Simulation summary

## BiCu2Sn (space group P-6m2, No. 187), (11-20)-oriented surface, 6.4-Å-thick slab
DFT (PBEsol) results
work function Φ: 4.43 eV

## hexagonal ZIS (space group P63mc, No. 186), 2D form, 2 layers thick
DFT-LDA results
remark: doubtful
work function Φ: 7.02 eV

## MnV2 (space group P-3m1, No. 164), (0001)-oriented surface, 5.2-Å-thick slab
DFT-LDA results
remark: doubtful
work function Φ: 3.96 eV

## ordered Ta0.5Nb0.5, (100)-oriented film, approximately 10 Å thick, {100} in cubic notation
DFT (PBEsol) results
work function Φ: 3.72 eV

## TaCr2 (space group P63/mmc), (10-10) surface, 4.2 Å film
r2SCAN meta-GGA results
remark: doubtful
work function Φ: 4.40 eV

## tungsten carbide (WC) (space group P63mc, No. 186), (11-20)-oriented surface, 9.4-Å-thick slab
r2SCAN meta-GGA results
work function Φ: 4.54 eV
measured: WC (P-6m2): work function = 4.3 eV (approximate value)

## C2NbSi (space group R3m, No. 160), (11-20)-oriented surface, 4.8-Å-thick slab
optB88-vdW results
work function Φ: 4.58 eV

## Al2AsEuGa (space group P3m1, No. 156), (11-20)-oriented surface, 4.2-Å-thick slab
DFT (PBEsol) results
work function Φ: 3.75 eV

## HfNTi (space group Cmmm, No. 65), (010)-oriented surface, 11.2-Å-thick slab
r²SCAN+rVV10 results
work function Φ: 3.68 eV

## MoNbS6W (space group Cm, No. 8), 2D form, 1L
PBE+D3(BJ) results
work function Φ: 5.83 eV

## cobalt ditelluride (CoTe2) (space group Pnnm, No. 58), (010)-oriented surface, 18.6-Å-thick slab
r2SCAN meta-GGA results
work function Φ: 4.81 eV

## ordered CuSe0.5Te0.5 (space group Pmm2, No. 25), 2D form, 1L
DFT-LDA results
remark: doubtful
work function Φ: 5.37 eV